| Formula | Space group | System | Theory | Remark | Result |
|---|---|---|---|---|---|
| YScAu2Ga2 | P-3m1 | (11-20) surface, 4.4 Å film | optB88-vdW | - | density of states within about 0.2 eV of the Fermi level 1.006 states/eV per atom |
| (100)-oriented YRu2CP surface | Cmcm | 5.6 Å film | optB88-vdW | - | density of states within about 0.2 eV of the Fermi level 0.729 states/eV per atom |
| ScAu5 | C2/m | (010) surface, 6.1 Å film | HSE06 hybrid DFT | - | density of states within about 0.2 eV of the Fermi level 0.367 states/eV per atom |
| (110)-oriented Hf2VZn surface | P4/mmm | 20.8 Å film | DFT (PBEsol) | doubtful | density of states within about 0.2 eV of the Fermi level 1.206 states/eV per atom; spin polarisation near the Fermi level 7.46 %; largest spin moment on one atom 1.314 μB |
| Rh2Au3Zn4 | P-3m1 | - | vdW-DF3-opt1 | - | density of states within about 0.2 eV of the Fermi level 0.258 states/eV per atom |
| Co3PtPd2 | - | slab cut parallel to the (100) plane, about 11 Å thick (on the ordered crystal's own axes), with Ir for the outermost Pd | HSE06 hybrid DFT | - | density of states within about 0.2 eV of the Fermi level 0.246 states/eV per atom; spin polarisation near the Fermi level -4.53 %; largest spin moment on one atom 2.437 μB |
| (100)-oriented Au2Cu8Si surface | C2/m | 19.0 Å film | HSE06 hybrid DFT | doubtful | density of states within about 0.2 eV of the Fermi level 0.243 states/eV per atom |
| (10-11)-oriented Fr2BiF6 surface | P-3m1 | 7.6 Å film | r2SCAN meta-GGA | doubtful: the average over energy may be far from the value at the Fermi level itself, and can even change the other way | density of states within about 0.2 eV of the Fermi level 0.575 states/eV per atom |
| (101)-oriented W5Mo4 surface | I4/mmm | 11.9 Å film | r2SCAN+SOC | - | density of states within about 0.2 eV of the Fermi level 0.700 states/eV per atom |
| TiNiCu2 | - | slab cut parallel to the (010) plane, about 8 Å thick (on the ordered crystal's own axes), with Ag for the outermost Cu | r2SCAN meta-GGA | - | density of states within about 0.2 eV of the Fermi level 0.719 states/eV per atom |
| SnTe5 | - | (100) film, about 11 Å thick, with S for the outermost Te | DFT (PBEsol) | - | density of states within about 0.2 eV of the Fermi level 0.455 states/eV per atom |
| AgBrCl | Cm | 2D form, 2 layers | DFT-LDA | - | density of states within about 0.2 eV of the Fermi level 0.695 states/eV per atom |